First-principles data

OSn in F4̄3m by r²SCAN (remark: doubtful: it includes the strain energy of another functional's geometry) => relative energy vs. the Cmc21 polymorph 473.4 meV atom⁻¹